First-principles data

* La4NS3Cl3 in P63mc, P substituting for N, 1 in 4: DFT (r2SCAN) substitution energy 3.01 eV
* B2 CoFe in Pm-3m, Bi substituting for Fe, 1 in 16: DFT (r2SCAN) substitution energy 2.89 eV
* Ga5Al3Te3Se5 in P3m1, P substituting for Se (site 5 of 5), 1 in 15: HSE06+D3(BJ) (remark: doubtful: it includes the strain energy of another functional's geometry) substitution energy 1.71 eV
* B20 PdAl, Si_Al, 1 out of 16: DFT (PBEsol) (remark: doubtful) substitution energy 0.32 eV
* Ti₃Sn in Pm3̄m, #221, Sc_Ti, 1 out of 24: BEEF-vdW (remark: doubtful: it includes the strain energy of another functional's geometry) substitution energy -0.04 eV
* TaNbMoRh in F4̄3m, #216, Ir_Rh, 1 out of 8: MS-B86bl (remark: doubtful: it includes the strain energy of another functional's geometry) substitution energy -0.30 eV
* Rh₃P₂ in C222, #21, S_P, 1 out of 12: hybrid DFT (HSE06) substitution energy 0.81 eV
* Sc₃MnS₆ in R3, #146, Hf_Sc (site 1 of 3), 1 out of 9: MACE-MPA-0 (machine-learned potential) substitution energy 0.03 eV
* Fr₂CrSe₂ in Ibam, #72, Fe_Cr, 1 out of 6: DFT (PBEsol) substitution energy 0.38 eV
* Mg₆ZnGa in Amm2, #38, In_Ga, 1 out of 8: r2SCAN+D3(BJ)+SOC (remark: doubtful: it includes the strain energy of another functional's geometry) substitution energy -0.10 eV
* Bi5SbS3Te6, Se substituting for Te (site 2 of 6) in a sheet, 1 in 12: hybrid DFT (HSE06) (remark: doubtful: it includes the strain energy of another functional's geometry) substitution energy -0.38 eV
* CoPt₄Ni₃Si₈ in Pm, #6, Zn_Pt (site 1 of 4), 1 out of 8: SevenNet-0 (machine-learned potential) substitution energy 1.47 eV
* VNbO₄ in Pmma, #51, Hf_V, 1 out of 4: hybrid DFT (HSE06) (remark: doubtful: it includes the strain energy of another functional's geometry) substitution energy -1.99 eV
* Zn3Ga2Ge3N8 in Cmm2, In substituting for Ga (site 1 of 2), 1 in 4: r2SCAN+SOC (remark: doubtful: it includes the strain energy of another functional's geometry) substitution energy 1.61 eV
* PbSn2ZnS4 in P1, Cu substituting for Zn, 1 in 4: DFT (PBEsol) substitution energy 1.34 eV
* Ba2WInO6 in Fm-3m, Cs substituting for Ba, 1 in 8: hybrid DFT (HSE06) (remark: doubtful: it includes the strain energy of another functional's geometry) substitution energy 1.35 eV